{"compound": "BaPo2Ra", "space_group": "#227", "method": "HSE06", "calculated minimum vertical gap between the valence and conduction bands [eV]": 2.23}